Calculations on CuNCO (P2_1/m) with r²SCAN+D3(BJ) (remark: doubtful) yield a reciprocal of the direction-averaged inverse hole effective mass of 1.564 m_e. Calculations on KRhSe2 (R-3m) (-2% uniaxial strain along [0001]) with PBEsol yield a reciprocal of the direction-averaged inverse hole effective mass of 1.111 m_e, a ΔE vs. the undeformed cell of 1.559 meV atom⁻¹ and a stress along the uniaxial loading direction (positive for tension) of -1.048 GPa.